Computed values

## Zr$_{8}$Au(001) surface in I4/mmm, slab thickness = 6.3 Å
DFT-r2SCAN results
E$_{surf}$: 1.6 J/m²

## Ti$_{4}$Ru(10-10) surface in R-3m, slab thickness = 7.7 Å
PET-MAD-S 1.6 (machine-learned potential) results
E$_{surf}$: 2.5 J/m²

## In$_{2}$SnO$_{5}$(001) surface in Cmcm, slab thickness = 15.7 Å
DFT-HSE06 results
E$_{surf}$: 1.1 J/m²

## VMn$_{2}$Zn(110) surface in P4/mmm, slab thickness = 6.2 Å
DFT-PBEsol results
remark: doubtful
E$_{surf}$: 2.5 J/m²

## fcc Ni(111) surface, slab thickness = 10.0 Å
DFT-PBEsol results
E$_{surf}$: 2.3 J/m²
observed: Ni (Fm-3m): mean surface energy = 1.81 J/m² (solid at melting point)

## Ba$_{2}$CuZn(10-10) surface in P6$_{3}$/mmc, slab thickness = 3.9 Å
DFT-HSE06 results
remark: doubtful: it includes the strain energy of another functional's geometry
E$_{surf}$: 0.6 J/m²

## LiNi$_{2}$Si(110) surface in Fm-3m, slab thickness = 5.8 Å
mBEEF results
remark: doubtful: it includes the strain energy of another functional's geometry
E$_{surf}$: 1.5 J/m²

## KYO$_{2}$(11-20) surface in P6$_{3}$/mmc, slab thickness = 5.1 Å
DFT-HSE06 results
E$_{surf}$: 1.2 J/m²